Calculated properties

Formula  Symmetry  System  Functional  c-axis κ_lat at 300 K from first-principles Boltzmann transport (r²SCAN) [W m-1 K-1]
Li4ZnWN4  Pmmn  temperature: 300  r2SCAN  7.29
Pb3SnSiS7  P63  temperature: 300  r²SCAN+rVV10  0.97
BaSm2O4  Pnma  temperature: 300  r2SCAN  2.51
rhombohedral NdAl3(BO3)4  -  -  r2SCAN  9.48
FeAsTe  P21/c  temperature: 300  r2SCAN  18.62
RaPdPtO4  Pnma  temperature: 300  r2SCAN  6.81
Cu4TiS4  P-43m  temperature: 300  r2SCAN  4.23